1. Ag24TeS7Br8 (P-1), no spin: r²SCANh calculated bandgap 1.3 eV
2. Cd2SbN3 (Cmc21): HSE06 calculated bandgap 0.9 eV
3. SnPbI<sub>6</sub> (P-3m1): r²SCAN+rVV10 compression modulus 8 GPa
4. SrLaMgSbO6 (P21): HSE06 calculated smallest direct band-gap energy E<sub>g</sub>,dir 5.54 eV
5. AlGa<sub>4</sub>BeIr<sub>6</sub> (P2<sub>1</sub>), (130) facet: r²SCAN E<sub>surf</sub> 1.9 J m⁻²
6. CuNa<sub>3</sub>O<sub>2</sub> (Ibam): DD-r²SCANH with spin-orbit coupling lowest direct band-to-band transition energy minus band gap in DD-r2SCANH 0.18 eV
7. Be₂AsBr (No. 122), point defect Ge(As): r²SCAN+rVV10, against HSE06's band edges acceptor level above the VBM 1.49 eV, deepest defect transition level, from the nearer of the VBM and CBM 1.48 eV, photon energy at the acceptor emission maximum 0.97 eV, classical barrier for nonradiative carrier capture 0.45 eV
8. Ga<sub>2</sub>Mg<sub>3</sub>BaGe<sub>2</sub>O<sub>10</sub>ClF (P2<sub>1</sub>): r²SCAN V/N 13 Å³/atom
9. CoGe2 (Cmce): r²SCAN D<sub>calc</sub> 8.00 g/cc, E<sub>compound</sub> − E<sub>competing</sub> phases 60 meV/atom, atomisation energy per atom 4.17 eV atom⁻¹, density of states at the Fermi energy 0.33 per eV per atom; vs lab value: CoGe2 (face-centered orthorhombic): density = 7.5 g/cm³
10. AlCsTe<sub>2</sub> (C2/c): HSE06 ΔH<sub>f</sub> -1.0 eV atom⁻¹
11. Cu<sub>3</sub>LaS<sub>3</sub> (Pnma), H<sub>i</sub> defect: r²SCAN, against HSE06's band edges donor level below the CBM 1.22 eV, acceptor level above the VBM 0.61 eV, deepest defect transition level, from the nearer of the VBM and CBM 0.61 eV, H⁺ interstitial formation energy at the valence band edge 1.18 eV
12. WZr<sub>2</sub>Sc<sub>6</sub>C<sub>8</sub> (P-31m): r²SCAN total magnetic moment per atom 0.0 μB/atom